LaLuO3 (space group P3m1), (11-20) surface, 3.8 Å film by DFT (PBE) => electron affinity 1.61 eV
CuPt-ordered In₀.₅Ga₀.₅P, V_Ga⁰ defect, 28-atom supercell, referenced to the pure elements by DFT (PBEsol) => defect formation energy 3.08 eV
wurtzite ZnSe, As_Se defect, 1-in-18 doping, with +2% equibiaxial strain parallel to (0001) by DFT-LDA (remark: doubtful: it includes the strain energy of another functional's geometry) => substitution energy 2.13 eV
rhombohedral PbSi₄C₅ (space group R3m) by DFT (PBE) => lattice constant a 3.220 Å, lattice constant c 39.96 Å
orthorhombic Cu₂Ag₂SO (space group Cmm2) by DFT (PBE) => hole mass (harmonic mean over directions) 0.383 m_e, highest zone-centre vibration of the computed cell 579.8 cm⁻¹
Ge2Sc2Se5 (space group P-3m1), sheet, 2 layers by rev-vdW-DF2 => cleavage energy 0.28 J/m2
orthorhombic PbSn₃O₈ (space group Cmmm) by HSE06@PBE => computed smallest direct gap 1.841 eV
BeGeAs2 (space group R3m), (11-20) surface, 3.8 Å film by PW91 => electron affinity 4.43 eV